With r2SCAN, we obtain for Sn3Ge5 (Pmm2) a ΔHf of 0.06 eV/atom.
With PBEsol, we obtain for GaAl2N2As (P3m1) a lowest zone-centre optic mode frequency (negative when imaginary) of 68.94 cm-1.
Calculations on copper(I) tetrachloroaluminate (P2/m) (uniaxial [100] strain of -2.4%) with PBE+D3(BJ) yield a me* of 0.46 m_0.
With GLLB-SC, we obtain for ScAlN2 (P3m1) (uniaxial [11-20] strain of -2.4%) a me* of 0.34 m_0.
With PBE, we obtain for Mg3Mn3In2 (C2) a maximum atom-resolved spin moment of 3.300 μB.
With PBEsol, we obtain for a two-dimensional crystal of Sb2SeTe2 (uniaxially strained by -1.5% along a shortest lattice vector) a hole effective mass mh* harmonically averaged over directions of 0.254 m_0, a strain energy Es of 1.324 meV per atom and a uniaxial stress (tension positive) of -0.931 N/m.
Calculations on TiVO4 (Pc) ((010)-plane biaxial strain: +3%, cell clamped out of plane) with PW91 (remark: doubtful: the average over energy may be far from the value at the Fermi level itself, and can even change the other way) yield a spin polarization around the Fermi energy of 95.09 %.
Calculations on rock-salt aluminum nitride ((111)-plane biaxial strain: -1.6%) with r2SCAN yield a lowest zone-centre optic mode frequency (negative when imaginary) of 509.8 cm-1.
Calculations on Mo2SeS3 (P3m1) ((0001)-plane biaxial strain: -0.8%) with rev-vdW-DF2 yield a volume of 18.2 Å³ per atom.
With r2SCAN, we obtain for VPt2Si3 (Pmc21) ((001)-plane biaxial strain: +1%) a maximum first-shell bond length around silicon of 2.996 Å and an out-of-plane strain normal to (001) of -0.610 %.
With LDA, we obtain for NbTi2Se6 (C2/m) a density of electronic states g(E) within roughly 0.2 eV on either side of the Fermi level of 0.459 states/eV per atom.
Experimentally, KCl (Fm-3m) has a band gap of 8.5 eV (NaCl type). With HSE06@PBE, we obtain for rock-salt KCl (Fm-3m) a computed energy band gap of 6.55 eV.
With SevenNet-l3i5 (machine-learned potential), we obtain for In4NSb3 (P-4m2) a volume of 29.9 Å³ per atom.
Calculations on Tm3CoGe3 (Cmcm) with PBE yield a volume of 19.9 Å³ per atom.
Calculations on zinc silicon nitride (R3m) ((0001)-plane biaxial strain: -3%) with PBE yield a computed minimum direct energy gap of 0.760 eV.
Calculations on a two-dimensional crystal of Ge2MoCrTe6 with r2SCAN yield an E_vac − E_VBM of 5.31 eV.